Computed values

Q: What does r2SCAN+rVV10 on rescaled rev-vdW-DF2 geometries give for interstitially dissolved subsurface C in TiN(100) (1.4 C atoms/nm², most stable site up to 2.15 Å deep) (remark: the same calculation in rev-vdW-DF2 missed its lab check on pure metals; a host atom moved far off its site; reference state: run without spin, though it may be magnetic)?
A: The energy relative to C on the surface is -0.69 eV.